DFT results

zincblende gallium phosphide in F4̄3m, substitutional palladium on the gallium site, net spin 1 μB at charge -2 and 0 μB at charge -3 by HSE06 hybrid DFT (remark: such barriers missed their lab check, and real ones can be far lower) => classical capture barrier from the configuration-coordinate curves (electron capture at charge -2) 0.01 eV, Marcus capture barrier (electron capture at charge -2) 0.01 eV